Compound  Symmetry  System  Functional  Remark  ΔE<sub>sub</sub> [eV]
In3AlSb4  R3m  P substituting for Sb (site 4 of 4), 1 in 16  r²SCAN+D4  -  -0.1
Pd<sub>2</sub>ZrSb  P6<sub>3</sub>/mmc, hexagonal  germanium incorporated on the antimony sublattice (Ge<sub>Sb</sub>), 1 in 8  GGA-PBEsol  -  0.0
Cu<sub>4</sub>AuLa  F-43m, cubic  silver incorporated on the gold sublattice (Ag<sub>Au</sub>), 1 in 4  PET-OMat-S (machine-learned potential)  -  0.6
Al<sub>2</sub>Ga<sub>5</sub>Sb<sub>7</sub>  I-4m2, tetragonal  tellurium incorporated on the antimony sublattice (Te<sub>Sb</sub>) (site 4 of 4), 1 in 14  r²SCAN  doubtful  0.5
RhIr<sub>6</sub>V  P4/mmm, tetragonal  manganese incorporated on the iridium sublattice (Mn<sub>Ir</sub>) (next to 8 Ir and 4 Rh), 1 in 24  GGA-PBEsol  -  -0.2
Sr2GeAsSb  P-1  Ga substituting for Ge, 1 in 6  SG4  doubtful: it includes the strain energy of another functional's geometry  -0.2
SnW<sub>2</sub>S<sub>4</sub>Se<sub>2</sub>  P1, triclinic  arsenic incorporated on the sulfur sublattice (As<sub>S</sub>) (site 4 of 4), 1 in 16  rVV10  -  1.2
infinite-layer CuCaO<sub>2</sub>  -  molybdenum incorporated on the copper sublattice (Mo<sub>Cu</sub>), 1 in 8  LDA  doubtful: it includes the strain energy of another functional's geometry  -1.7
WTa<sub>5</sub>C<sub>6</sub>  C2/m, monoclinic  silicon incorporated on the carbon sublattice (Si<sub>C</sub>) (next to 4 Ta and 2 W), 1 in 18  HSE06  doubtful: it includes the strain energy of another functional's geometry  3.3
GeBi4Te7  P-3m1  S substituting for Te (site 2 of 4), 1 in 21  SevenNet-l3i5 (machine-learned potential)  doubtful: it includes the strain energy of another functional's geometry  0.0
CdAg<sub>4</sub>Ge<sub>2</sub>S<sub>7</sub>  Cc, monoclinic  nickel incorporated on the silver sublattice (Ni<sub>Ag</sub>) (site 4 of 4), 1 in 8  HSE06  doubtful: it includes the strain energy of another functional's geometry  -0.3
RhMn<sub>4</sub>Ta  F-43m, cubic  nickel incorporated on the rhodium sublattice (Ni<sub>Rh</sub>), 1 in 4  AM05  doubtful: it includes the strain energy of another functional's geometry  0.7